Calculations on K5AuAsP (space group P6_3mc) with MS2 (remark: doubtful: it includes the strain energy of another functional's geometry) yield an E_mix (ref. K5AuAs2 and K5AuP2, both P63/mmc) of 0.279 meV atom⁻¹.